- α-cristobalite SiO2(101) with 4.9 single silanols per nm², band of the bend of OH bonded to Si (the lower in wavenumber of 2 such; 3 modes per cell) at the reacting site after the step O-H* + SiPh(OMe)3 → O-SiPh(OMe)2* + MeOH, 1.6 nm² cell: GGA-PBEsol (remark: not checked against measurements; the product may have lower forms; rough, from few k-points) infrared intensity (per cell, summed over both in-plane directions) 100 km/mol
- hydrogen-terminated silicon (100)-(2×1) with one hydrogen atom at each end of every dimer, band of the Si-H stretch of SiH bonded to three Si (2 modes per cell) at the reacting site before the step Si-H* + HfBr4 → Si-HfBr3* + HBr, 1.2 nm² cell: r2SCAN+rVV10 (remark: not checked against measurements; this method's intensities are noisy on Si and Ge, and weak ones by twofold or more) infrared intensity (per cell, field normal to the surface) 37 km/mol